First-principles data

HfFeCo2 [R-3m]
functional: r²SCAN + SOC
magnetic anisotropy constant: -0.48 MJ/m³
magnetic anisotropy energy: -0.054 meV per magnetic atom

Fe2Ni8Ir [C2/m]
functional: r²SCAN + SOC
magnetic anisotropy constant: 0.75 MJ/m³
magnetic anisotropy energy: 0.057 meV per magnetic atom
magnetic anisotropy field: 1.6 T
magnetic hardness parameter: 0.83
bound on the energy product: 274 kJ/m³

HgS2O7 [P21/c]
functional: r²SCAN
field gradient Vzz (Hg): -7.64 ×10²¹ V/m²
field gradient's asymmetry (Hg): 0.31
quadrupole coupling size (Hg): 71.5 MHz
highest NQR line (Hg): 36.3 MHz

Al6C3N2 [R-3m], C vacancy (V_C), 6c site at fractional coordinates (0, 0, 0.13), growth optimized for forming this defect
functional: r²SCAN with HSE06 band edges
remark: further charges may be stable
formation energy with Fermi level at valence band top (charge +2): -0.27 eV

RhPd2AuIn4 [R-3m]
functional: r²SCAN
field gradient Vzz (Au): 4.48 ×10²¹ V/m²
field gradient's asymmetry (Au): 0.00
quadrupole coupling size (Au): 59.2 MHz
highest NQR line (Au): 29.6 MHz

La5Pt2Au2 [Cmce], Au-197 Moessbauer spectrometry
functional: r²SCAN
quadrupole splitting (Au): 1.91 mm/s
field gradient Vzz (Au): 15.7 ×10²¹ V/m²
field gradient's asymmetry (Au): 0.97

Hf4Co3Ir [R-3m]
functional: r²SCAN + SOC
orbital moments (spins along c, Ir): 0.039 μB
orbital moments (spins along a, Ir): 0.037 μB

monolayer SnS stacked on monolayer PbBi2Te4
functional: r²SCAN+rVV10 with HSE06 band edges
remark: unreliable, as it has next to no gap; this method failed a lab check: barrier for holes
hole barrier from the lower sheet into the upper: -0.312 eV

Tl2IrF6 [I4/mmm]
functional: r²SCAN
field gradient Vzz (Ir): -41.1 ×10²¹ V/m²
field gradient's asymmetry (Ir): 0.00
quadrupole coupling size (Ir): 811 MHz
highest NQR line (Ir): 406 MHz

BaCaGe [Pnma]
functional: r²SCAN + SOC
remark: The undoped crystal's own electrons and holes change the coefficient by 10 μV/K or more up to 10¹⁹ per cm³ at 600 K and up to 10²⁰ at 900 K, and the second set's often at heavier doping and lower temperature too. Those values, of which some even have their sign reversed, hang on the gap, and on giving electrons and holes the same relaxation time. r2SCAN usually makes a gap too narrow. HSE06 gives these bands a gap of 0.68 eV
undoped Seebeck coefficient (a, 600 K): -69 μV/K
undoped Seebeck coefficient (a, 900 K): -74 μV/K

Y2Rh3IrGe4 [P-4m2], Ir-193 Moessbauer spectrometry
functional: r²SCAN
quadrupole splitting (Ir): -0.47 mm/s
field gradient Vzz (Ir): -3.03 ×10²¹ V/m²
field gradient's asymmetry (Ir): 0.00

Sn3Se2Cl2 [C2/m]
functional: r²SCAN+rVV10 shifted to the HSE06 gap
direct absorption at 589 nm: 12 per μm

WCrRuPt [Pmmm]
functional: r²SCAN + SOC
magnetic anisotropy constant: 0.29 MJ/m³
magnetic anisotropy energy: 0.10 meV per magnetic atom

Ba6Pd2Pt [Pnnm]
functional: r²SCAN
field gradient Vzz (Pt): 7.04 ×10²¹ V/m²
field gradient's asymmetry (Pt): 0.54

SrIrAl [Pbcm], 193Ir Mössbauer spectrum
functional: r²SCAN
quadrupole splitting (Ir): 2.63 mm/s
field gradient Vzz (Ir): 16.9 ×10²¹ V/m²
field gradient's asymmetry (Ir): 0.21

NiGa2S4 [C2]
functional: r²SCAN
mean electron effective mass: 2.80 m_e